Calculated properties

## amorphous In-Zn-O with In:Zn = 1:3, O atom (of a hydroxyl; neighbours In at 2.10 Å (which has 6 O), In at 2.20 Å (5 O), In at 2.32 Å (6 O); H at 0.973 Å; 0.97 Å from the defect) at interstitial H (charge +1; as a hydroxyl; nearest metals Zn at 2.3 Å, In at 2.5 Å, In at 2.5 Å, In at 2.7 Å and In at 2.8 Å), broadening of 1 eV, energy axis shifted so the ZnO peak matches experiment
r2SCAN with a full core hole results
remark: such values missed their lab check; a learned potential made the glass
O K-edge absorption threshold (taken at a cross-section of 0.25 Mb): 533.61 eV
centroid energy of the O K-edge absorption spectrum between 528 and 548 eV: 539.46 eV
O K-edge NEXAFS peak position (1st of 2): 535.4 eV
energy position of oxygen K-edge XANES peak 2 of 2: 540.6 eV

## amorphous InGaZnO4 quenched at 3 K/ps, O atom (neighbours Zn at 1.85 Å (which has 4 O), Zn at 1.92 Å (5 O), Zn at 2.07 Å (4 O), In at 2.13 Å (5 O)), pristine structure from quench run 6, 1 eV line broadening, absolute energy scale set by the measured peak of ZnO
r2SCAN with a full core hole results
remark: such values missed their lab check; a learned potential made the glass
O K-edge absorption threshold (taken at a cross-section of 0.25 Mb): 532.20 eV
centroid energy of the O K-edge absorption spectrum between 528 and 548 eV: 538.78 eV
O K-edge NEXAFS peak position (1st of 3): 533.5 eV
energy position of oxygen K-edge XANES peak 2 of 3: 535.3 eV
position of the 3rd of 3 oxygen K-edge X-ray absorption peaks: 537.6 eV